Calculated properties

Compound	Symmetry	System	Functional	Remark	Result
tetragonal Nb₄N₃	-	niobium-site iron (5-fold site), 1 in 20	HSE06	-	substitutional energy 1.81 eV
hexagonal Ca₉TeSe₂C₉	P6̄2m	-	PBEsol	-	hole conductivity effective mass (directional harmonic mean) 0.508 m_e; polycrystalline shear modulus in the Voigt-Reuss-Hill approximation 28.06 GPa; VRH Young's modulus 73.00 GPa; Γ-point frequency of the computational cell's topmost phonon branch 1718 cm⁻¹; median of the optical transition energies 4.700 eV; mixing enthalpy with respect to P6̄m2 Ca₃SeC₃ and P6̄m2 Ca₃TeC₃ 2.472 meV per atom
TaNb6MoC4	P3m1	neutral N interstitial, 48-atom cell, from the pure elements	r2SCAN+SOC	doubtful: it includes the strain energy of another functional's geometry	E_form -2.32 eV
Pb4S3Te	Cm	neutral S vacancy (4-fold site), 32-atom cell	HSE06	-	calculated largest energy gap near the Fermi level 0.363 eV; calculated occupied-unoccupied gap 0.363 eV
rhombohedral Zr₄O	R3̄	-	r2SCAN	-	electronic density of states near the Fermi level (within about 0.4 eV) 0.611 states/eV per atom
monoclinic Bi₄MoWO₁₂	Cm	-	LDA	doubtful: it includes the strain energy of another functional's geometry	mixing enthalpy with respect to C2/m Bi₂WO₆ and C2/m Bi₂MoO₆ -0.262 meV per atom
trigonal Ni₆BSi₂	P31m	silicon-site gallium, 1 in 6	r2SCAN+SOC	-	substitutional energy 0.74 eV
SrAuSi	P-6m2	Pb substituting for Si, 1 in 8	PBEsol+SOC	-	electronic density of states near the Fermi level (within about 0.4 eV) 0.521 states/eV per atom
Ti8ZnSb2	P-1	neutral Ti vacancy (site 3 of 4), 33-atom cell	PBEsol	doubtful: it relaxed to a cell whose proportions differ from the given one's by over 8%	electronic density of states near the Fermi level (within about 0.4 eV) 1.160 states/eV per atom
monoclinic CoGe₂ (cobalt digermanide)	C2/m	(100) surface plane, 3.6 Å film	PBEsol	doubtful	electronic density of states near the Fermi level (within about 0.2 eV) 0.841 states/eV per atom
Ca2SnSe4	Pbam	(010) surface, 17.5 Å film	PBEsol+D3	doubtful: it includes the strain energy of another functional's geometry	surface energy γ 0.84 J m⁻²
cubic Cr₄AgZnS₈	F4̄3m	-	HISS	-	largest local spin magnetic moment μ_spin 2.952 Bohr magnetons